First-principles data

Ba2Ag2HfSe5 in C2/m by r2SCAN+rVV10 → density 6.70 g cm⁻³, energy above the convex hull of competing phases 31 meV atom⁻¹, cohesive energy 4.56 eV/atom
TiGa₁₅Zn₈O₃₂ in R3̄m by r2SCANh → density 6.14 g cm⁻³, energy above the convex hull of competing phases 13 meV atom⁻¹